Calculated properties

Task: estimate the rev-vdW-DF2 result for Ta(C₂H₄)F₄/Al₃Ta(110) (Al-terminated) (remark: some starts fell apart, so it may be short-lived).
Answer: longest Ta-F bond length within the adsorbate 2.24 Å